Computed values

Ga$_2$AlRu$_{12}$ (space group I4/m, No. 87)
functional: HSE06
remark: doubtful: it includes the strain energy of another functional's geometry
mixing enthalpy with respect to I4/m Ru$_4$Ga and I4/m Ru$_4$Al: -1.344 meV atom⁻¹